Compound; Space group; Theory; Result
Pd12P5; I4/m; DFT-r2SCAN; ρλ product along the least favorable axis 20.5 ×10⁻¹⁶ Ω m²
Ca2ScHfBi4; P2/m; r²SCAN+rVV10; "interband part of Im ε(ω) at a photon energy of 3 eV 10; interband part of Im ε(ω) at a photon energy of 5 eV 8.3"
Ca6YTe8; Fm-3m; r²SCAN+rVV10; "stiffness matrix element C11 81.7 GPa; stiffness matrix element C12 13.1 GPa; stiffness matrix element C44 10.2 GPa"
Tl3Bi2PuTe6; C2/m; DFT-HSE06; computed energy band gap 1.07 eV
BrH2IO2Sr2; #8; r²SCAN shifted to the HSE06 gap; "photon energy hν at the 1 per micron onset of direct absorption 5.26 eV; computed absorption edge offset above Eg 0.15 eV; photon energy hν at the 10 per micron onset of direct absorption 6.02 eV; direct-transition absorption coefficient α(589 nm) 0.00 per μm; ideal solar cell efficiency for a 0.5 μm thick absorber with direct absorption only 0.0 %"
SrBi4Ti4O15; Cmc21; DFT-r2SCAN; "O 2p PDOS per atom integrated over occupied states 5.0; DOS-weighted average of E − E_VBM over occupied O 2p states -2.35 eV"
KO5RuSr2; #71; DFT-r2SCAN; formation enthalpy -2.19 eV per atom
Hf2P4Pd4Ti; #6; DFT-r2SCAN; "Vzz(Ti) -1.96 ×10²¹ V/m²; asymmetry parameter η of the Ti EFG tensor 0.02; magnitude of the Ti quadrupole coupling constant 11.7 MHz; highest pure quadrupole resonance frequency of titanium 2.50 MHz"
GeIr3Zr2; #166; DFT-r2SCAN; "C_abs/V of a small sphere in water (400–700 nm) 14 μm²/μm³; C_abs/V of a small sphere in water (700–1350 nm) 4.5 μm²/μm³"
Ba3Cu2Zn; #123; DFT-r2SCAN; "L* value 68; a* value -3; CIELAB b* -17; CIELAB chroma C* 18"
PdSc2Zn; #123; DFT-r2SCAN; "Sc 3d PDOS per atom integrated over occupied states 1.9; centre of gravity of the occupied Sc 3d states with respect to the Fermi energy -1.92 eV; Pd 4d PDOS per atom integrated over occupied states 9.3; centre of gravity of the occupied Pd 4d states with respect to the Fermi energy -3.65 eV; Zn 3d PDOS per atom integrated over occupied states 9.9; centre of gravity of the occupied Zn 3d states with respect to the Fermi energy -7.26 eV"
Sc4CoRhCu2; R-3m; DFT-r2SCAN; bulk modulus K 106 GPa